{"compound": "ThCr2Si2-type HoFe2Si2", "method": "DFT (PBEsol)", "remark": "doubtful", "lattice constant c [angstrom]": 9.431, "expt.": "a = 3.901, c = 9.921 Å (ThCr2Si2 type)"}
{"compound": "Ta4GaC3", "space_group": "#194", "method": "r2SCAN meta-GGA", "cell length a [angstrom]": 3.137, "lattice constant c [angstrom]": 23.81}